DFT results

Calculations on RbNaMgSe₂ (space group I4̄m2, tetragonal) with HSE06 yield a calculated smallest direct gap of 3.089 eV.